Calculated properties

Compound & Case & Method & Remark & Result \\
\hline
COOH coadsorbed with EtCp on Ru(0001) (EtCp preadsorbed at 1.3 nm⁻²) & surface cell area 1.59 nm² & RPBE//rev-vdW-DF2 & the same calculation in rev-vdW-DF2 missed its lab check on clean surfaces; the clean surface's cell may differ in width & adsorption energy relative to that on the clean surface (positive = destabilized) 0.02 eV \\
polar orthorhombic (Pca21) ZrO$_{2}$ with Ba on 3.12% of the cation sites and compensating vacancies on 1.56% of the O sites & (111) film, +2% biaxial strain, one Zr$_{31}$BaO$_{63}$ SQS & r2SCAN+rVV10 & not checked against measurements & one third of the trace of the static dielectric tensor at fixed strain 27.9; low-frequency dielectric constant along the growth direction at constant strain 26.5; orientationally averaged ε$_{∞}$ 5.01; clamped static relative permittivity along a (long axis) 23.1; low-frequency dielectric constant along [010], clamped cell 29.3; static dielectric constant along the polar c axis at fixed strain 31.3 \\